Calculated properties

With PBEsol on HSE06 geometries, we obtain for the Ta_Sn-Zn_Sn complex in rutile SnO₂ (charge +1, spin 1, about C1 symmetry, nucleus: Sn with 6 O at 2.02 to 2.21 Å, 3.69 Å from the atom with the most spin) (remark: not a gapped ground state in this method) a net spin on the atom (in its Voronoi cell) of -0.006 electrons. Calculations on a Mn_Nb center in tetragonal Nb₄N₃ (space group I4/mmm) (lowest-energy inequivalent site) with PBEsol on r2SCAN geometries (remark: not checked against measurements) yield a solution energy (against bulk Mn and bulk Nb) of 2.04 eV. With LC-ωPBE, we obtain for the •Ga≡As3 defect near the Al₂O₃/In₀.₅Ga₀.₅As(110) interface (1.2 Å into the In0.5Ga0.5As from interface 1, the upper (110) face of In0.5Ga0.5As against Al2O3, total charge 0, reaction: Ga• + NH3 → Ga-NH2 + H) (remark: one path at one site in one model; the dangling bond's spin starts on another atom; the released atom ends up bonded, not free; not checked against measurements) an energy of the initial state relative to the neutral dangling bond alone and NH3 in the gas of -0.03 eV, an energy of the transition state relative to the neutral dangling bond alone and NH3 in the gas of 1.26 eV and an energy of the final state relative to the neutral dangling bond alone and NH3 in the gas of -0.63 eV. Calculations on the reaction Hf(NMe2)4 → Hf(NMe2)3* + NMe2* (dissociative adsorption) on bare Mo(110) surface (1.12 nm² simulation cell) with RPBE//r2SCAN+rVV10 (remark: r2SCAN+rVV10 missed its lab check on barriers; a higher saddle may lie on the way; the saddle covers only a later part of the step; the saddle covers only part of the step) yield a reverse barrier of 0.64 eV. Calculations on the N_Ge-N_Ge complex in diamond-cubic Ge (at the measured lattice, charge 0, D3d symmetry, local vibrational mode: the 3rd highest of 3) with PBEsol (remark: the cell may be too small) yield a harmonic wavenumber (64-site cell, one k-point) of 298 cm-1. With PBEsol, we obtain for a lone Hf ad-atom on Ag(111) (remark: the same calculation in r2SCAN+rVV10 missed its lab check on barriers; functionals disagree on its spin) a hopping diffusion barrier in the easiest direction of 0.041 eV. Calculations on P-3m1 HfS₂ doped with 1.7×10^21 cm^-3 V on Hf sites (11.1% substitution) (neutral dopants periodically arranged in the layered bulk, cell fixed to the undoped r2SCAN+rVV10 one, spin-orbit interaction omitted) with HSE06 on r2SCAN+rVV10 geometries (remark: not checked against measurements) yield a computed mean energy of the minority-spin V d level in the gap (above the valence band edge) of 1.76 eV, a computed bottom of the minority-spin V d level in the gap (above the valence band edge) of 1.72 eV, a computed top of the minority-spin V d level in the gap (above the valence band edge) of 1.80 eV, a filling of the minority-spin V d level in the gap of 0.0 % and a share on V of the minority-spin V d level in the gap of 54 %. Calculations on an O atom (bonded to 1 In and 2 Ga; 3.13 Å from the defect) at an O vacancy holding two H (charge +2; as one H on metal and a hydroxyl; the missing O was bonded to 1 In and 2 Ga; nearest metals Ga at 1.9 Å, Ga at 2.2 Å, In at 2.8 Å, In at 3.4 Å and In at 3.5 Å) in amorphous In-Ga-Zn oxide (In:Ga:Zn = 3:1:1) with r2SCAN (remark: not checked against measurements; a learned potential made the glass; without the cell's charged background, about 0.2 eV higher per unit of positive charge; with the core hole its sign may differ) yield an initial-state O 1s binding-energy shift (relative to its element's mean in the defect-free film) of 0.34 eV and an initial-state O 1s binding-energy shift (relative to the same atom without the defect) of 0.09 eV.